First-principles data

formula & symmetry & system & method & result \\
\hline
chalcopyrite magnesium silicon arsenide & - & electrons & r2SCAN with spin–orbit coupling & Seebeck coefficient at 900 K and a carrier concentration of 1e+18 cm⁻³ -552 μV/K; Seebeck coefficient at 900 K and a carrier concentration of 1e+19 cm⁻³ -358 μV/K; Seebeck coefficient at 900 K and a carrier concentration of 1e+20 cm⁻³ -199 μV/K; Seebeck coefficient at 900 K and a carrier concentration of 1e+21 cm⁻³ -100 μV/K \\
monoclinic CuMg$_{4}$O$_{5}$ & C2/m, monoclinic & 600 K & DFT-r2SCAN & median free path of the heat carriers 29 nm; median group velocity of heat-carrying phonons 5.1 km s⁻¹; median relaxation time τ of the heat carriers 5.5 ps \\